Calculated properties

r²SCAN predicts that monoclinic ZrSe2 in No. 12 has a Se-site bond length averaged over the 3 nearest neighbours of 2.687 angstrom. r²SCAN predicts that monoclinic WAlSe4 in No. 12 has a Se-site bond length averaged over the 3 nearest neighbours of 2.559 angstrom. r2SCAN+D3(BJ) gives monoclinic InAl2Se3 in No. 12 a Se-site bond length averaged over the 3 nearest neighbours of 2.525 angstrom. r2SCAN+rVV10 predicts that monoclinic PdNb2Se6 in No. 12 has a Se-site bond length averaged over the 3 nearest neighbours of 2.597 angstrom. r²SCAN predicts that ScNbSe4 in P2/c has a Se-site bond length averaged over the 3 nearest neighbours of 2.633 angstrom. r2SCAN+D3(BJ) predicts that monoclinic ordered Al0.5Ga0.5Se in No. 8 has a Se-site bond length averaged over the 3 nearest neighbours of 2.461 angstrom.